Computed values

| formula | space group | functional | net spin moment [Bohr magnetons per atom] |
|---|---|---|---|
| gallium sulfide (Ga₂S₃) | P6₃cm | r²SCAN+rVV10 | 0.00 |
| lead yttrium oxide (PbYO) | P4/nmm | r²SCAN | 0.00 |